ordered Hg₀.₅Cd₀.₅Se₀.₅Te₀.₂₅S₀.₂₅ in P1 / mBEEF / me*: 0.04 m_e
Ni₄Au in C2/m, lattice parameters set to Pt₄Au values / PBEsol+SOC / mean density of states in a window of roughly ±0.2 eV centred on EF: 1.954 states/eV per atom / maximum local spin moment: 0.735 μ_B / largest magnitude of the atomic orbital moment μL: 0.101 μ_B
TiNbCN in P4/mmm, lattice parameters set to ZrNbCN values / DFT (PBEsol) (remark: without LO-TO splitting) / highest phonon wavenumber at q = 0 (without LO–TO splitting): 503 cm-1
Pb₄CdSTe₄ in R3̄m, at p = 6 GPa / DFT (r2SCAN) / wavenumber of the lowest-lying optical phonon at the Brillouin zone centre (negative if imaginary): 38.12 cm-1
YNbN₂ in P6₃/mmc, under biaxial strain of +3% in the (0001) plane / HISS / wavenumber of the lowest-lying optical phonon at the Brillouin zone centre (negative if imaginary): 116.2 cm-1
antiperovskite Ti₃AlC / DFT (r2SCAN) / calculated band-gap energy: 0.00 eV
ordered WSi₀.₇₅Ge₁.₂₅ in Imm2, at p = 15 GPa / optB88-vdW / mean density of states in a window of roughly ±0.4 eV centred on EF: 0.204 states/eV per atom
Au4S4I3Br in P1 / r2SCAN+D3(BJ) / D_calc: 6.918 g/cc / mean nearest-neighbour distance: 2.361 angstrom / lattice parameter a: 5.826 angstrom / lattice constant b: 7.711 angstrom / c-axis length: 7.771 angstrom / average Br nearest-neighbor distance: 2.486 angstrom
ordered CoSi₁.₅Ge₀.₅ in Pn3̄m / DFT (PBEsol) / cell volume per atom: 12.9 Å3/atom
Sr₂HfPtO₆ in C2/m, biaxially strained by +3% in the (001) plane, cell otherwise fixed / DFT (PBEsol) (remark: without LO-TO splitting) / highest phonon wavenumber at q = 0 (without LO–TO splitting): 736 cm-1
CdSnS2 in C2/m, -2.4% biaxial strain in the (001) plane / DFT (r2SCAN) (remark: doubtful: the gap is so narrow that the bands may be crossed or inverted) / calculated lowest direct band-gap energy E_dir: 0.969 eV
LaCu₂Ga₃ in P6/mmm, under biaxial strain of -1.6% in the (101̄0) plane / DFT (PBEsol) (remark: doubtful) / energy relative to the unstrained structure: 4.751 meV per atom
Mn₃HgSe₂Te₂ in P3m1 / MS2 (remark: not the ground state) / net spin moment: 1.88 μB/atom
AgCu₂PSe₄ in I4̄2m / PET-MAD-S 1.6+D3(BJ) (machine-learned potential) / Voigt–Reuss–Hill shear modulus: 19.43 GPa / Hill-averaged Young's modulus: 52.98 GPa / elastic modulus C11: 87.54 GPa / elastic modulus C12: 60.73 GPa / elastic modulus C13: 54.32 GPa / elastic modulus C33: 72.75 GPa
AgHg₂GaTe₄ in I4̄2m / DFT (PBEsol) / cell volume per atom: 32.1 Å3/atom
Hf3Si2 in P4/mbm, -1% biaxial strain in the (110) plane / DFT (LDA) / mean density of states in a window of roughly ±0.2 eV centred on EF: 0.719 states/eV per atom